Calculated properties

Task: estimate the r²SCAN+rVV10 result for ordered In$_{0.5}$Ga$_{0.5}$Te [P2/m, no. 10].
Answer: magnetic moment per atom 0.00 Bohr magnetons per atom

Task: estimate the r²SCAN+rVV10 result for Mg$_{11}$(CN$_{2}$)$_{9}$(OH)$_{2}$Cl$_{2}$ [P-3m1, no. 164].
Answer: magnetic moment per atom 0.00 Bohr magnetons per atom

Task: estimate the r²SCAN+rVV10 result for InTeI [P2$_{1}$/c, no. 14].
Answer: magnetic moment per atom 0.00 Bohr magnetons per atom

Q: What does r²SCANh give for Cu23ZnAs7PoS32 [P1]?
A: The magnetic moment per atom is 0.00 Bohr magnetons per atom.

Task: estimate the r²SCAN+rVV10 result for InGa$_{2}$O$_{4}$F [R-3m, no. 166].
Answer: magnetic moment per atom 0.00 Bohr magnetons per atom

Task: estimate the r²SCANh result for Ba$_{2}$CuRuO$_{6}$ [P6$_{3}$/mmc, no. 194].
Answer: magnetic moment per atom 0.00 Bohr magnetons per atom

Task: estimate the r²SCAN+rVV10 result for NaCaO(OH) [P2$_{1}$, no. 4].
Answer: magnetic moment per atom 0.00 Bohr magnetons per atom

Q: What does r²SCAN+rVV10 give for Sm$_{6}$MoO$_{12}$ [R-3, no. 148] (remark: 4f moments left out)?
A: The magnetic moment per atom is 0.00 Bohr magnetons per atom.

Task: estimate the r²SCAN+rVV10 result for Cs$_{2}$Ge$_{3}$Te$_{4}$ [P-3, no. 147].
Answer: magnetic moment per atom 0.00 Bohr magnetons per atom

Q: What does r²SCAN+rVV10 give for Zn$_{2}$In$_{2}$GaAs$_{3}$Te$_{2}$ [C2, no. 5]?
A: The magnetic moment per atom is 0.00 Bohr magnetons per atom.

Q: What does r²SCAN+rVV10 give for RuSi [Cmcm, no. 63]?
A: The magnetic moment per atom is 0.00 Bohr magnetons per atom.

Task: estimate the r²SCAN+U result for CaY8Mn7O24 [P-1].
Answer: magnetic moment per atom 0.68 Bohr magnetons per atom

Q: What does HSE06 give for zircon ThGeO$_{4}$?
A: The magnetic moment per atom is 0.00 Bohr magnetons per atom.

Q: What does r²SCAN give for Li$_{2}$Si$_{4}$O$_{9}$ [P-1, no. 2]?
A: The magnetic moment per atom is 0.00 Bohr magnetons per atom.

Q: What does r²SCAN+D3 give for Nb$_{2}$Sb$_{3}$S$_{4}$ [P2$_{1}$/m, no. 11]?
A: The magnetic moment per atom is 0.00 Bohr magnetons per atom.

Task: estimate the r²SCAN result for Ti$_{3}$WCo$_{2}$O [Fd-3m, no. 227].
Answer: magnetic moment per atom 0.45 Bohr magnetons per atom